DFT results

compound	system	method	remark	result
the gas-phase dissociative electron attachment e⁻ + C2F5 → CF3 + CF2⁻	parent molecule: pentafluoroethyl radical	r²SCAN-D4//ωB97X-D3(BJ)	not checked against measurements	thermochemical threshold energy at 0 K 2.13 eV
monoclinic gallia	C_O, Wyckoff position 4i, 3-fold coordinated by Ga, average bond length 1.87 Å	DD-RSH-CAM	-	distance from the C atom to its nearest neighbour, Ga (charge -1) 1.88 Å; displacement of the C atom from the lattice site (charge -1) 0.09 Å